(001)-oriented ZrCo2Si2 surface (space group I4/mmm) | r2SCAN (remark: on the Zr side of (001), with the saddle 0.04 eV below the gas) | r2SCAN activation energy for H2 dissociation from the gas phase: 0 eV
NiCu4Zn (space group Pmma), (113) surface | r2SCAN (remark: on (113), with the saddle 0.42 eV below the gas) | r2SCAN activation energy for H2 dissociation from the gas phase: 0 eV
HfGeSi (space group Cmcm), (010) surface | r2SCAN (remark: on (010), next to Ge and Hf) | r2SCAN activation energy for H2 dissociation from the gas phase: 0.7 eV | TS energy for H2 bond scission calculated with the r2SCAN meta-GGA: 0.70 eV | E_FS(H2 dissociation, adjacent fragments, r²SCAN): 0.64 eV
(001)-oriented Zr2MoCN surface (space group P4/nmm) | r2SCAN (remark: on (001), next to N and Zr) | r2SCAN activation energy for H2 dissociation from the gas phase: 0.63 eV | dissociation barrier of adsorbed H2 (r2SCAN): 0.74 eV | TS energy for H2 bond scission calculated with the r2SCAN meta-GGA: 0.63 eV | E_FS(H2 dissociation, adjacent fragments, r²SCAN): 0.54 eV
Sm3Pd3Ga8 (space group Immm), (123) surface | r2SCAN (remark: on (123), nearest to Ga) | r2SCAN activation energy for H2 dissociation from the gas phase: 0.13 eV | dissociation barrier of adsorbed H2 (r2SCAN): 0.33 eV | TS energy for H2 bond scission calculated with the r2SCAN meta-GGA: 0.13 eV | E_FS(H2 dissociation, adjacent fragments, r²SCAN): -0.85 eV
(001)-oriented ordered CoAs0.25P0.75 surface (space group P21/m) | r2SCAN (remark: on (001), nearest to Co) | r2SCAN activation energy for H2 dissociation from the gas phase: 0.15 eV
(010)-oriented Y3IrO surface (space group Cmcm) | r2SCAN (remark: on (010), with the saddle 0.09 eV below the gas) | r2SCAN activation energy for H2 dissociation from the gas phase: 0 eV
(001)-oriented AlZr3Ge2Te3 surface (space group Pmmn) | r2SCAN (remark: on (001), nearest to Te and Zr) | r2SCAN activation energy for H2 dissociation from the gas phase: 1.83 eV | TS energy for H2 bond scission calculated with the r2SCAN meta-GGA: 1.83 eV | E_FS(H2 dissociation, adjacent fragments, r²SCAN): 1.42 eV